Simulation summary

wurtzite gallium mononitride [P6_3mc, #186], complex formed by a Mg-for-Ga substitution and a Be-for-Ga substitution (Mg_Ga–Be_Ga), charge -1, spin 1/2, about C1 symmetry, nucleus: Ga with 4 N at 1.94 to 1.96 Å, 3.43 Å from the atom with the most spin / PBEsol on HSE06 geometries (remark: the isotropic part lacks core polarization) / isotropic ⁶⁹Ga hyperfine coupling a -23.3 MHz / axial ⁶⁹Ga hyperfine coupling b (A∥ = a + 2b) 0.66 MHz